First-principles data

With r²SCAN+rVV10, we obtain for a c-ZrO2 (111) slab in vacuum (Fm-3m, 4 cation layers) (symmetry-restricted, without adsorbates) (remark: not checked against measurements; keeps its phase only while its symmetry is held) a mean d(M–O_3c) at the surface of 2.22 Å, an average Bader charge of 3-fold coordinated surface O of -1.35 e, a mean d(M–O_4c) at the surface of 2.19 Å and an average Bader charge of 4-fold coordinated surface O of -1.35 e.